reaction C6H6* → cyclo[CCHCHCHCHCH]* + H* on Si-terminated tetragonal WSi2(112) precovered with 14.5 Si per nm², 1.24 nm² cell by RPBE//rev-vdW-DF2 (remark: the surface itself rearranges; the layer rearranges into a lower form than its reference; the search may have missed a lower arrangement of the layer) => E_TS − E(separately adsorbed products) 1.82 eV
decomposition of surface-bound N2H4 to surface-bound NH2NH and H on Mo(321) with 10.8 coadsorbed F atoms per nm², 1.11 nm² cell by rev-vdW-DF2 (remark: this method missed its lab check on clean surfaces' barriers) => E_TS − E(separately adsorbed products) 1.17 eV, difference in gas-referenced transition-state energy between the covered and clean surfaces (covered − clean) 0.71 eV